DFT results

r2SCAN gives the MnP-type VS (1 1 0) surface (thickness t = 6.9 Å) a WF of 4.1 eV.
PBEsol+DMFT gives rhombohedral MnCr₂SnO₆ [R3] a largest persistent d-electron local moment in the paramagnet of 4.827 Bohr magnetons and a highest instantaneous on-site magnetic moment of the d electrons of 4.845 Bohr magnetons.